Computed values

| crystal | system | theory | remark | result |
|---|---|---|---|---|
| gas-phase ligand exchange between TaCl5 and Al(N(CH3)2)3 to form Ta(N(CH3)2)Cl4 and Al(N(CH3)2)2Cl | - | transition-state theory with Eckart tunneling on PW6B95-D3(BJ)//ωB97X-D3(BJ) | not checked against measurements; in ωB97M-V at 300 °C it's limited by collisions, so only an upper bound; a lower saddle may exist; overstated, as the saddle lies below the reactants; the pair may be trapped as a complex | common logarithm of the high-pressure limiting rate coefficient in cm³ molecule⁻¹ s⁻¹ at 100 °C -9.7; common logarithm of the high-pressure limiting rate coefficient in cm³ molecule⁻¹ s⁻¹ at 200 °C -9.6; common logarithm of the high-pressure limiting rate coefficient in cm³ molecule⁻¹ s⁻¹ at 300 °C -9.7; common logarithm of the high-pressure limiting rate coefficient in cm³ molecule⁻¹ s⁻¹ at 400 °C -10.1 |
| adsorbed CCHCHCHCHC on Si-terminated Mo3Si(110) | - | RPBE//rev-vdW-DF2 | the same calculation in rev-vdW-DF2 missed its lab check | formation energy with CH4(g) and H2(g) as reference states 9.06 eV |
| a-SiO2 slab with 4.1 surface OH per nm² | reaction O-H* + MoCl5 → O-MoCl4* + HCl at a full inhibitor layer of benzotriazole (bound by benzotriazole + OH* → C6H4N3* + H2O; 2.1 per nm²), less one molecule per cell,, cell footprint 1.45 nm² | rev-vdW-DF2//r²SCAN+rVV10 | not checked against measurements; one patch of a glass that a learned potential made; the reference layer relaxed to a lower form; the slab has a lower form | apparent barrier (transition state vs. separated reactants) -0.09 eV; activation barrier from the adsorbed state 0.74 eV; ΔETS, inhibited minus uninhibited surface, each at its best site 0.21 eV; reaction energy from the separated reactants to the adsorbed products -0.16 eV; overall reaction energy, separated reactants to separated products 0.10 eV |
| the reaction RhH(PF3)4(g) + 1/3 CH3CH2I(g) → Rh(s) + 4 PF3(g) + 1/6 I2(g) + 2/3 CH4(g) | - | CCSD(T) with measured sublimation enthalpies | - | ΔHr at 298 K 1.53 eV |